Simulation summary

Al₂PtNi in P4/mmm, -0.8% uniaxial strain along [001] by SevenNet-l3i5 (machine-learned potential) (remark: doubtful: it relaxed to a cell whose proportions differ from the given one's by over 8%) → E_strain 0.230 meV/atom, uniaxial stress (+ tensile, − compressive) -0.683 GPa
Al₅C₃N in P6₃mc, +1% uniaxial strain along [11-20], other dimensions held by DFT (LDA) → E_strain 1.135 meV/atom, uniaxial stress (+ tensile, − compressive) 3.378 GPa
SnMg₂S₃O in Cm, +3.6% shear strain between [001] and [010] by r2SCAN+D3(BJ) → E_strain 1.643 meV/atom, shear stress 0.697 GPa
Al₂In₃PSb₄ in R3m, +3% biaxial strain in the (0001) plane, other dimensions held by PET-OMat-S (machine-learned potential) → E_strain 17.70 meV/atom, mean in-plane stress (negative in compression) 2.748 GPa
ordered Ga₀.₅Al₀.₅Sb in R3m, +2.4% biaxial strain in the (0001) plane by MS0 → E_strain 12.46 meV/atom, mean in-plane stress (negative in compression) 2.596 GPa
CdSrCs₂Cl₆ in Fm-3m, +0.8% biaxial strain in the (110) plane by DFT (r2SCAN) → E_strain 0.587 meV/atom, mean in-plane stress (negative in compression) 0.356 GPa
inverse perovskite SnCa₃O, +2.25% biaxial strain in the (110) plane, other dimensions held by DFT (r2SCAN) → E_strain 10.48 meV/atom, mean in-plane stress (negative in compression) 3.167 GPa
tetragonal palladous oxide, +2% uniaxial strain along [001] by MACE-MPA-0 (machine-learned potential) → E_strain 1.784 meV/atom, uniaxial stress (+ tensile, − compressive) 2.221 GPa
Si7C in Pmm2, -0.8% uniaxial strain along [100] by WC → E_strain 0.579 meV/atom, uniaxial stress (+ tensile, − compressive) -1.317 GPa
2H delafossite silver aluminium oxide, +2% biaxial strain in the (0001) plane by OFR2 → E_strain 9.250 meV/atom, mean in-plane stress (negative in compression) 6.680 GPa
ordered Ga₀.₂Al₀.₈N in Immm, -3% uniaxial strain along [010] by PET-OMat-S (machine-learned potential) → E_strain 7.528 meV/atom, uniaxial stress (+ tensile, − compressive) -9.822 GPa
BaYF5 in P4/mmm, -1.5% biaxial strain in the (001) plane by DFT-PBEsol → E_strain 4.005 meV/atom, mean in-plane stress (negative in compression) -3.176 GPa